Calculated properties

magnesium metasilicate ilmenite, substitutional Ca on the Mg site, 1 in 8 by rev-vdW-DF2 (remark: doubtful: it includes the strain energy of another functional's geometry) → substitution energy 0.3 eV
Mg2Y3Au2AgIn (110) in No. 38, 7.7 Å film by r²SCAN+D3(BJ)-ATM+SOC → work function 3.4 eV
ScSbSe2Te, substitutional As on the Te site (next to 3 Sb) in a sheet, 1 in 6 by HSE06 (remark: doubtful: it includes the strain energy of another functional's geometry) → substitution energy 0.7 eV
ZrCd3 in Pm-3m, (111) surface, 7.5 Å film by HSE03 → calculated band gap 0.0 eV
YNpSb2 in No. 123 by GGA-PBEsol → Poisson's ratio (Hill average) 0.293
Ag2RhCl6 in No. 148, 2D sheet, 1 layer by r²SCAN+D3(BJ)-ATM+SOC → cleavage energy 0.2 J/m2
HfTa3WC5 (110) in No. 107, 8.9 Å film by r²SCAN → surface energy 1.5 J/m2
WTa2Nb4 in No. 12 by PET-MAD-S 1.6 (machine-learned potential) → bulk modulus 127 GPa